compound & system & theory & remark & result \\
\hline
gaseous CoHF & name: fluorohydridocobalt & ωB97M-V//ωB97X-D3(BJ) & not checked against measurements; spin-contaminated & first adiabatic ionization energy 10.51 eV \\
gaseous SiOI & name: iodooxosilicon & ωB97M-V//ωB97X-D3(BJ) & - & first adiabatic ionization energy 8.71 eV \\
gaseous ZnMe(CH2Ph) & name: (benzyl)(methyl)zinc & B2GP-PLYP-D3(BJ)//ωB97X-D3(BJ) & not checked against measurements & first adiabatic ionization energy 7.65 eV \\
gaseous InO2 & name: indium dioxide & ωB97M-V//ωB97X-D3(BJ) & not checked against measurements; a ground state's spin is unsure; spin-contaminated & first adiabatic ionization energy 9.45 eV \\
gaseous NbF5(CO) & name: carbonylpentafluoroniobium & ωB97M-V//ωB97X-D3(BJ) & not checked against measurements & adiabatic ionization energy (rearranged cation) 11.85 eV; vertical electron affinity EA_v 0.98 eV; EA_adiab 2.09 eV; vertical detachment energy of the anion 2.99 eV \\
gaseous GaMe2(CF3) & name: dimethyl(trifluoromethyl)gallium & ωB97M-V//ωB97X-D3(BJ) & not checked against measurements & first adiabatic ionization energy 9.03 eV; EA_adiab 0.58 eV; vertical detachment energy of the anion 1.53 eV \\
gaseous SiF2I & name: difluoroiodosilyl radical & r²SCAN-D4//ωB97X-D3(BJ) & - & first adiabatic ionization energy 8.25 eV \\
gaseous Mo(C2H4)(CO)3 & name: tricarbonyl(ethylene)molybdenum & ωB97M-V//ωB97X-D3(BJ) & not checked against measurements; far from the other functionals & first adiabatic ionization energy 7.25 eV \\
gaseous SiHCl & name: chlorosilylene & r²SCAN-D4//ωB97X-D3(BJ) & - & first adiabatic ionization energy 8.89 eV \\
gaseous CH3OCHF & - & ωB97M-V//ωB97X-D3(BJ) & not checked against measurements & first adiabatic ionization energy 6.77 eV \\
gaseous HfCl2(NiPr2) & name: dichloro(diisopropylamido)hafnium & ωB97M-V//ωB97X-D3(BJ) & not checked against measurements & adiabatic ionization energy (rearranged cation) 6.08 eV \\
gaseous ZnMeBr & name: bromo(methyl)zinc & CCSD(T)//ωB97X-D3(BJ) & not checked against measurements & first adiabatic ionization energy 10.14 eV; EA_adiab 0.22 eV; vertical detachment energy of the anion 1.33 eV \\